First-principles data

Li5NBr2 (space group Immm, No. 71) by DFT (r2SCAN) → average on-site force constant of Li 59 N/m, average on-site force constant of N 183 N/m, average on-site force constant of Br 40 N/m
CdSiAsP (space group I212121, No. 24) by DFT (r2SCAN) (remark: signs depend on the cell's orientation) → EO coefficient r63 3.61 pm/V, EO coefficient r41 3.57 pm/V, EO coefficient r52 3.45 pm/V
CrP2 (space group C2/m) by DFT (r2SCAN) → ħω_ph at 50% of cumulative ρ(77 K) 26 meV
Ga4V2O9 (space group P-3c1, No. 165), temp. 600 K by r²SCAN+U → a-axis lattice thermal conductivity of a single 100 nm grain 2.8 W/m·K, lattice thermal conductivity κL of an individual 100 nm crystallite along the b axis 2.8 W/m·K, phonon thermal conductivity in the c direction inside one 100 nm grain 3.4 W/m·K
Na5TaO5 (space group C2/c, No. 15) by DFT (r2SCAN) → Fröhlich polaron constant α of conduction electrons 2.46, polaron binding energy for electrons 154 meV, conduction-band polaron mass 0.87 mₑ, Fröhlich coupling constant α for holes 9.71, effective LO phonon energy ħω_LO 61 meV
CaGaIrO6 (space group P-31c), at 600 K by DFT (r2SCAN) → size of cubic forces relative to harmonic forces in per cent for classical thermal motion 24, Γ_4ph as a percentage of Γ_total for heat-carrying phonons 9, 100 × κC/(κP + κC) 21
half-Heusler TiIrSb by DFT (r2SCAN) → effective LO phonon energy ħω_LO 32 meV
Zr2Pt2InSb (space group I-42d, No. 122), temp. 300 K by DFT (r2SCAN) → size of cubic forces relative to harmonic forces in per cent for classical thermal motion 14, Γ_4ph as a percentage of Γ_total for heat-carrying phonons 5, 100 × κC/(κP + κC) 3
ordered Mg0.5Cd0.5Te (space group Cm, No. 8) by r²SCAN+rVV10 → vibrational free energy F_vib at T = 50 K 22 meV atom⁻¹, vibrational free energy F_vib at T = 100 K 15 meV atom⁻¹, vibrational free energy F_vib at T = 200 K -13 meV atom⁻¹, vibrational free energy F_vib at T = 298 K -52 meV atom⁻¹, vibrational free energy F_vib at T = 600 K -216 meV atom⁻¹, vibrational free energy F_vib at T = 1000 K -493 meV atom⁻¹
SrGd2O4 (space group Fd-3m, No. 227) by DFT (r2SCAN) → mean vibrational wavenumber of the Sr sublattice 143 cm-1, mean vibrational wavenumber of the Gd sublattice 138 cm-1, mean vibrational wavenumber of the O sublattice 364 cm-1
orthorhombic MgAlB14, temp. 600 K by DFT (r2SCAN) → phonon frequency below which 50% of the heat is carried for a grain size of 100 nm 227 cm-1, phonon frequency below which 90% of the heat is carried for a grain size of 100 nm 587 cm-1
Cu2GaBS4 (space group I-4) by DFT (r2SCAN) → average on-site force constant of Cu 72 N/m, average on-site force constant of Ga 184 N/m, average on-site force constant of B 209 N/m, average on-site force constant of S 200 N/m